DFT results

Crystal  Symmetry  System  Functional  Result
Pt<sub>2</sub>ZnGa<sub>2</sub>  P-3m1  -  LDA  electronic density of states near the Fermi level (within about 0.2 eV) 0.294 states/eV per atom
Lu<sub>2</sub>FeZnO<sub>6</sub>  R-3  -  PBEsol+SOC  electronic density of states near the Fermi level (within about 0.2 eV) 0.539 states/eV per atom; largest on-site spin moment 1.700 μ_B; maximum on-site orbital magnetic moment (absolute value) 0.067 μ_B
SrPt<sub>2</sub>ZnCd  I-4m2  -  PBEsol  electronic density of states near the Fermi level (within about 0.2 eV) 0.390 states/eV per atom; polycrystalline shear modulus in the Voigt-Reuss-Hill approximation 22.83 GPa; VRH Young's modulus 63.30 GPa; C11 109.2 GPa; C12 68.21 GPa; C13 92.33 GPa
TiLi<sub>2</sub>  P6/mmm  keeping the TiAg<sub>2</sub> lattice  rSCAN  electronic density of states near the Fermi level (within about 0.2 eV) 0.801 states/eV per atom; mean carrier speed at the Fermi energy 2.944 10⁵ m/s
In3P2As  P-3m1  +1% uniaxial strain along [0001]  LDA  electronic density of states near the Fermi level (within about 0.2 eV) 0.502 states/eV per atom
WNi<sub>2</sub>  Immm  -  vdW-DF-cx  electronic density of states near the Fermi level (within about 0.2 eV) 0.613 states/eV per atom; mean carrier speed at the Fermi energy 4.103 10⁵ m/s
Fe<sub>7</sub>Al<sub>2</sub>  P-3m1  under an applied pressure of 6 GPa  r2SCAN  electronic density of states near the Fermi level (within about 0.2 eV) 0.489 states/eV per atom; spin polarisation near the Fermi level -36.32 %; largest on-site spin moment 2.595 μ_B
PdZn  P2<sub>1</sub>3  -  PBEsol  electronic density of states near the Fermi level (within about 0.2 eV) 0.396 states/eV per atom
Rh<sub>3</sub>NiGa<sub>2</sub>  P-3m1  -  LDA (VWN)  electronic density of states near the Fermi level (within about 0.2 eV) 1.098 states/eV per atom; largest on-site spin moment 0.000 μ_B
ordered SnTe<sub>0.75</sub>Se<sub>0.25</sub>  C2  -  PBEsol  electronic density of states near the Fermi level (within about 0.2 eV) 0.467 states/eV per atom
TaVGa  Imma  +1% isotropic strain within the (100) plane  PBEsol  electronic density of states near the Fermi level (within about 0.2 eV) 0.753 states/eV per atom; elastic strain energy 2.975 meV per atom; avg. in-plane stress (+ = tension) 3.229 GPa
MgZrIrCo  F-43m  under biaxial strain of +3% in the (110) plane, other dimensions fixed  HSE12  electronic density of states near the Fermi level (within about 0.2 eV) 0.059 states/eV per atom; elastic strain energy 33.67 meV per atom; avg. in-plane stress (+ = tension) 10.91 GPa
HfRhPt  P63/mmc  -  OFR2  electronic density of states near the Fermi level (within about 0.2 eV) 0.579 states/eV per atom
Zr<sub>3</sub>Cu<sub>4</sub>Si<sub>2</sub>  P-62m  -  r2SCAN  electronic density of states near the Fermi level (within about 0.2 eV) 0.349 states/eV per atom
TlGaPAs  R3m  -  PBEsol  electronic density of states near the Fermi level (within about 0.2 eV) 0.037 states/eV per atom
MoP  P-6m2  +2% biaxial strain in the (11-20) plane  r²SCAN+rVV10  electronic density of states near the Fermi level (within about 0.2 eV) 0.377 states/eV per atom; mean carrier speed at the Fermi energy 6.347 10⁵ m/s; orientationally averaged unscreened plasma frequency 5.450 eV; mean ρ<sub>0</sub> × λ over crystal directions 11.53 10⁻¹⁶ Ω m²; elastic strain energy 17.09 meV per atom; avg. in-plane stress (+ = tension) 9.368 GPa
TaNbAu  P4/nmm  -  PBEsol  electronic density of states near the Fermi level (within about 0.2 eV) 0.707 states/eV per atom; polycrystalline shear modulus in the Voigt-Reuss-Hill approximation 54.17 GPa; VRH Young's modulus 149.4 GPa; C11 263.7 GPa; C12 182.4 GPa; C13 164.8 GPa
Ir<sub>2</sub>Ni  P-3m1  +2% strain applied along the [11-20] axis  PBEsol  electronic density of states near the Fermi level (within about 0.2 eV) 1.312 states/eV per atom; mean carrier speed at the Fermi energy 3.881 10⁵ m/s; largest on-site spin moment 0.000 μ_B; elastic strain energy 7.685 meV per atom; uniaxial stress σ (positive in tension) 9.098 GPa
MgYAuCu  F-43m  -  HSE06  electronic density of states near the Fermi level (within about 0.2 eV) 0.570 states/eV per atom; mean carrier speed at the Fermi energy 6.469 10⁵ m/s
Pt<sub>2</sub>B  Pnnm  -  HSE06  electronic density of states near the Fermi level (within about 0.2 eV) 0.177 states/eV per atom
Sn3Ge5  Cm  +2% biaxial strain in the (001) plane  rSCAN  electronic density of states near the Fermi level (within about 0.2 eV) 0.048 states/eV per atom
Y<sub>2</sub>PdZnAl<sub>4</sub>  Amm2  -  r2SCAN  electronic density of states near the Fermi level (within about 0.2 eV) 0.325 states/eV per atom
Hf<sub>2</sub>LiGa  Fm-3m  -  r2SCAN  electronic density of states near the Fermi level (within about 0.2 eV) 0.488 states/eV per atom; mean carrier speed at the Fermi energy 3.545 10⁵ m/s; orientationally averaged unscreened plasma frequency 3.513 eV; mean ρ<sub>0</sub> × λ over crystal directions 17.95 10⁻¹⁶ Ω m²
SrPb<sub>2</sub>Bi  P4/mmm  -1.6% isotropic strain within the (110) plane  LDA  electronic density of states near the Fermi level (within about 0.2 eV) 0.567 states/eV per atom; mean carrier speed at the Fermi energy 6.151 10⁵ m/s; elastic strain energy 4.241 meV per atom; avg. in-plane stress (+ = tension) -1.409 GPa